Within r²SCAN, from the optical spectrum, tetragonal PbTh2N2 (I4/mmm, No. 139) (wavelength: 633, thickness: 10) is found to have an intraband plasma frequency of 4.16 eV.
Within PBE, from the optical spectrum, tetragonal PdAuAl4 (P4/mmm, No. 123) (wavelength: 633, thickness: 10) is found to have an intraband plasma frequency of 7.78 eV.